Computed values

Task: estimate the r2SCAN result for Mg4Ga5Al2 in No. 10.
Answer: worst-axis ρ0λ 10.8 ×10⁻¹⁶ Ω m²

Task: estimate the r2SCAN result for Mg5ZnIn in No. 123.
Answer: worst-axis ρ0λ 12.0 ×10⁻¹⁶ Ω m²

Q: What does r2SCAN give for TiNiAl in Amm2?
A: The worst-axis ρ0λ is 21.4 ×10⁻¹⁶ Ω m² and the current spin polarisation P is -34 %.

Q: What does r2SCAN give for CoNi in No. 51?
A: The worst-axis ρ0λ is 10.4 ×10⁻¹⁶ Ω m² and the current spin polarisation P is 63 %.

Task: estimate the r2SCAN result for Zr2VAlN in No. 123.
Answer: worst-axis ρ0λ 17.3 ×10⁻¹⁶ Ω m²

Task: estimate the r2SCAN result for WNi12Al3 in P4/mmm.
Answer: worst-axis ρ0λ 65.8 ×10⁻¹⁶ Ω m² and current spin polarisation P 13 %

Task: estimate the r2SCAN result for MgRhAu2 in No. 123.
Answer: worst-axis ρ0λ 10.9 ×10⁻¹⁶ Ω m²

Q: What does r2SCAN give for V4CrMn5 in No. 123?
A: The worst-axis ρ0λ is 14.8 ×10⁻¹⁶ Ω m² and the current spin polarisation P is 86 %.

Task: estimate the r2SCAN result for TiTa3C2As2 in No. 156.
Answer: worst-axis ρ0λ 19.2 ×10⁻¹⁶ Ω m²

Task: estimate the r2SCAN result for LaYNb in No. 129.
Answer: worst-axis ρ0λ 26.9 ×10⁻¹⁶ Ω m² and current spin polarisation P -3 %

Task: estimate the r2SCAN result for Sr2Ir2In in No. 71.
Answer: worst-axis ρ0λ 40.5 ×10⁻¹⁶ Ω m²

Q: What does r2SCAN give for Mg2TiIr3 in No. 65?
A: The worst-axis ρ0λ is 14.2 ×10⁻¹⁶ Ω m².

Task: estimate the r2SCAN result for ZrTi2ZnC in No. 123.
Answer: worst-axis ρ0λ 30.5 ×10⁻¹⁶ Ω m²

Q: What does r2SCAN give for Rh2Pt6Sn in No. 136?
A: The worst-axis ρ0λ is 9.66 ×10⁻¹⁶ Ω m².

Q: What does r2SCAN+rVV10 give for La2Co3 in No. 164?
A: The worst-axis ρ0λ is 63.1 ×10⁻¹⁶ Ω m² and the current spin polarisation P is 60 %.

Task: estimate the r2SCAN result for Nb2VRu5 in No. 55.
Answer: worst-axis ρ0λ 30.0 ×10⁻¹⁶ Ω m²